ZnGdGe (space group P63/mmc)
functional: r²SCAN
density ρ: 7.94 g cm⁻³
cohesive energy Ec: 3.87 eV/atom
DOS at EF: 0.19 per eV per atom

NaOH (space group Cmcm)
functional: r²SCAN
density ρ: 2.34 g cm⁻³
cohesive energy Ec: 3.52 eV/atom
experimental value: density 2.03 g/cm³, cohesive energy 999.75 kJ/mol (enthalpy of atomisation at 298.15 K)

LaIrAs (space group I41md)
functional: r²SCAN
density ρ: 10.15 g cm⁻³
energy relative to competing phases: 51 meV/atom
cohesive energy Ec: 5.80 eV/atom
DOS at EF: 0.53 per eV per atom

VCsBr3 (space group P63/mmc)
functional: GGA-PBE
density ρ: 4.23 g cm⁻³
energy relative to competing phases: -43 meV/atom
cohesive energy Ec: 3.34 eV/atom

PdAgLiI6 (space group C2/c)
functional: r²SCAN+rVV10
density ρ: 5.70 g cm⁻³
energy relative to competing phases: 11 meV/atom
cohesive energy Ec: 2.44 eV/atom

BaSrMgIrO6 (space group F-43m)
functional: r²SCAN
density ρ: 7.00 g cm⁻³
energy relative to competing phases: 7 meV/atom
cohesive energy Ec: 5.28 eV/atom

VNa2O3 (space group Fddd)
functional: r²SCAN+U
density ρ: 3.77 g cm⁻³
energy relative to competing phases: 84 meV/atom

CrCuCl4 (space group P4/mbm)
functional: r²SCAN+U
density ρ: 2.33 g cm⁻³
energy relative to competing phases: 292 meV/atom

PdCuSn (space group P63/mmc)
functional: r²SCAN
density ρ: 9.81 g cm⁻³
cohesive energy Ec: 3.93 eV/atom
DOS at EF: 0.229 per eV per atom

Cs2LiPtCl6 (space group P4/mmm)
functional: r²SCAN+rVV10
density ρ: 4.34 g cm⁻³
energy relative to competing phases: 45 meV/atom
cohesive energy Ec: 3.41 eV/atom

SO2Cl2 (space group Fdd2)
functional: r²SCAN+D4
density ρ: 2.10 g cm⁻³
energy relative to competing phases: -83 meV/atom

Rh3Ca2As (space group R-3m)
functional: r²SCAN
density ρ: 7.34 g cm⁻³
cohesive energy Ec: 4.63 eV/atom
DOS at EF: 0.483 per eV per atom